Computed values

ilmenite-type MgGeO3 (R-3) by r2SCAN+D3(BJ) -> bulk modulus 193 GPa [expt.: bulk modulus = 195 GPa (ilmenite, diamond-anvil powder XRD)]
rhombohedral ScAuO2 (R-3m), at 10 GPa by r²SCAN -> bulk modulus 192 GPa
tetragonal Co7PtPd6 (P4/mmm) by MACE-MPA-0 (machine-learned potential) -> bulk modulus 185 GPa
fluorite-type CoSi2 by GGA-PBE -> bulk modulus 179 GPa [expt.: CoSi2 (Fm-3m): bulk modulus = 158 GPa (298 K, 660 A film on Si(100), from fitted C11 and C12, Brillouin scattering)]
cubic ordered Mg0.5Cd0.5In2O4 (F-43m) by GGA-PBEsol -> bulk modulus 141 GPa
CdZn3S4 (P-43m), on the lattice of CdZn3Se4 by Stillinger-Weber (force field) -> bulk modulus 53 GPa
tetragonal MnFePdCo (P4mm) by PET-OMat-S (machine-learned potential) -> bulk modulus 159 GPa
cubic Sr2TiGeO6 (Fm-3m) by MACE-MPA-0 (machine-learned potential) -> bulk modulus 168 GPa